Simulation summary

1. tetragonal Cs$_{2}$KMoBr$_{4}$Cl$_{2}$ (I4/mmm): DFT (LDA) (remark: doubtful: it includes the strain energy of another functional's geometry) E$_{mix}$ (ref. Cs$_{2}$KMoBr$_{6}$ and Cs$_{2}$KMoCl$_{6}$, both Fm-3m) 2.412 meV per atom